- CaY2Te4 [P2/m]: HSE06 with spin-orbit coupling theoretical band gap 0.9 eV
- Hf2Te [P63/mmc]: r2SCAN density 11.41 g/cm³, energy above competing phases 85 meV/atom, cohesive energy 5.49 eV/atom, states at Fermi level 0.35 per eV per atom
- Sr2Ag6In [P-3m1], neutral missing Sr atom, in the strontium-rich limit: PBEsol formation energy 2.6 eV
- HgCd3 [P63/mmc]: r2SCAN magnetic moment 0.0 μB per atom
- (10-11)-oriented BaAg2 surface [P6/mmm]: RPBE (remark: relaxed again to a volume 9% larger than its try's) adsorption energy of H by RPBE 0.004 eV, adsorption energy of CO by RPBE -0.25 eV, adsorption energy of H less that of CO by RPBE 0.25 eV
- Ba2GeN [P21/c]: r2SCAN+rVV10 shear modulus 10 GPa, Young's modulus 27 GPa
- ordered In0.5Ga1.5O3 [Cm]: r2SCAN density 6.10 g/cm³, energy above competing phases 23 meV/atom, cohesive energy 4.77 eV/atom
- La4N3 [C2/m]: r2SCAN+rVV10 magnetic moment 0.1 μB per atom